First-principles data

DFT (r2SCAN) run on Tm3As2S3 in I4/mmm finished: K_0 = 87 GPa
DFT (r2SCAN) run on palladium dioxide in P-3m1 finished: K_0 = 62 GPa
DFT (r2SCAN) run on Ba4InO in Cmcm (remark: only rough, in a semimetal) finished: second-highest principal plasma energy divided by the highest = 0.91
DFT (r2SCAN) run on CsTaMoReTe3 in P21/m finished: mass per unit volume = 7.58 g/cm3, energy above the convex hull of competing phases = 19 meV/atom, crystal binding energy relative to isolated atoms = 4.70 eV atom⁻¹, electronic DOS g(E_F) = 0.17 per eV per atom
DFT (r2SCAN) run on NaLiB2C2 in P63/mmc finished: modulus of elasticity in shear = 127 GPa, Young modulus = 298 GPa
r²SCAN+U run on Cu2Ta4O11(10-11) in R-3c (remark: perhaps lowered by a distortion) finished: surface energy σ = 0.87 J m⁻²
r²SCAN+rVV10 run on BaBi2 in I4/mmm finished: volume per atom = 41.1 Å³/atom
r²SCAN+U run on nickel aluminate in Imma finished: modulus of elasticity in shear = 119 GPa, Young modulus = 304 GPa
r²SCAN with independent particles and HSE06's gap, at long wavelengths run on silicon sesquioxide in R-3c, gap: HSE06, wavelength: 589, thickness: 500 finished: long-wavelength refractive index (IPA) = 1.61, independent-particle birefringence Δn in the long-wavelength limit = 0.021 [experimental value: Si2O3 (phase not stated): refractive index = 1.55 (film, at 550 nm, substrate at 303 K)]
DFT (r2SCAN) run on BaLa2Th(BO3)4 in P-1 finished: K_0 = 94 GPa
DFT (r2SCAN) run on CaDy3CrMn3B16 in Pm (remark: 4f moments left out) finished: net spin moment = 0.00 μB per atom
first-order quasi-harmonic phonons in HSE06 (with r²SCAN's k-mesh correction) run on AlGe2P in Pmm2 finished: quasi-harmonic atomic volume at 300 K (HSE06) = 21.86 Å³/atom, degree of cancellation of the positive part of the thermal expansion by negative-γ phonon modes at 300 K with the HSE06 hybrid functional = 23 %
DFT (r2SCAN) run on C20H56Br in C2, wavelength: 633, thickness: 10 finished: colour coordinate a* = 19, CIE b* = 34, chroma = 39, solar absorptivity of a planar surface = 76 %, T_vis (daylight, 10 nm thick film) = 99 %, width of the photon-energy interval showing hyperbolic behaviour = 1.70 eV
Boltzmann equation in PET-MAD, on a structure that the potential relaxed and DFT didn't run on GaAl4N5 in R3m, temperature: 300, grain: 20 finished: average lattice thermal conductivity at 300 K from the Boltzmann transport equation with a machine-learned potential = 128.71 W m⁻¹ K⁻¹, isotropic average of κ_l at 300 K in the absence of isotopic disorder (MLFF-based Boltzmann transport calculation) = 134.69 W m⁻¹ K⁻¹, mean relative phonon linewidth at 300 K (BTE, machine-learning potential) = 0.20 %, fraction of the scattering of heat-carrying phonons arising from four-phonon (4ph) processes at 300 K in a Boltzmann transport calculation with a machine learning interatomic potential (MLIP) = 2.1 %, thermal-conductivity-weighted median phonon mean free path at 300 K from the BTE with a machine-learning interatomic potential = 119.7 nm, average lattice thermal conductivity at 300 K for a grain size of 20 nm (BTE, machine-learning potential) = 21.51 W m⁻¹ K⁻¹
r²SCAN+U+rVV10, without spin-orbit coupling, at 300 K run on nickel dioxide in Fd-3m finished: conduction-band density of states effective mass = 2.99 m_0, hole density-of-states effective mass = 34.83 m_0
r²SCAN+U run on CoCr3RhO12 in P-1 finished: net spin moment = 0.24 μB per atom
derived from harmonic phonons (r²SCAN, with PBEsol+U's Born charges) run on Li2Ni19Si6O32 in C2/m finished: harmonic ρc_v(298 K) from r2SCAN = 3.29 MJ/(m³·K)
G0W0 with the Bethe-Salpeter equation (from r²SCAN) run on zinc pertechnetate in P-3 finished: computed optical gap E_opt from G_0W_0 plus the Bethe-Salpeter equation = 3.13 eV, lowest direct exciton energy (G0W0+BSE) = 3.22 eV, binding energy of the lowest-lying singlet exciton with one-shot GW energies = 2.29 eV
DFT (PBEsol) run on Sc4Si7 in P-6m2 finished: K_0 = 104 GPa
r²SCAN, of the electrons alone, at long wavelengths run on tribarium silicate in I4/mcm finished: birefringence = 0.011, refractive index = 1.885
DFT (r2SCAN) run on LiCa5BiS2F10 in I4mm finished: net spin moment = 0.00 μB per atom
r²SCAN+rVV10 run on niobium disulfide in P63/mmc finished: maximum local moment m_max = 0.37 Bohr magnetons, spontaneous magnetization = 0.00 T, magnitude of the spin polarisation P at the Fermi energy = 0.00 %, energy of the lowest non-ferromagnetic order relative to the ferromagnetic state = -11.6 meV per magnetic atom
DFT (r2SCAN) run on La2MgO4 in Pbam (remark: without LO-TO splitting) finished: top zone-centre optical mode = 602 cm^-1
hybrid DFT (HSE06) run on CaGaTiN3 in Cc finished: computed E_gap = 4.04 eV
DFT (PBEsol) run on Y4ZrIr2Si in I4/mcm finished: K_0 = 87 GPa
hybrid DFT (HSE06) run on CuHg2AlTe4 in I-4 finished: computed E_gap = 0.98 eV
r²SCAN+rVV10 run on Au2SiTe3(111) in Cc (remark: may be polar) finished: surface energy σ = 0.44 J m⁻²
DFT (r2SCAN) run on RuGaAl in P4/nmm finished: modulus of elasticity in shear = 124 GPa, Young modulus = 304 GPa
DFT (r2SCAN) run on In3SiS4(211) in I-43m (remark: perhaps lowered by a distortion) finished: surface energy σ = 0.08 J m⁻²
DFT (r2SCAN) run on AgAl3As2Se2 in P-4m2 finished: mass per unit volume = 4.34 g/cm3, energy above the convex hull of competing phases = 19 meV/atom, crystal binding energy relative to isolated atoms = 3.72 eV atom⁻¹
r²SCAN+rVV10 run on TlEu6Ag3Te14 in P63/mcm finished: K_0 = 43 GPa
DFT (r2SCAN) run on cadmium sulfide in R3m finished: net spin moment = 0.00 μB per atom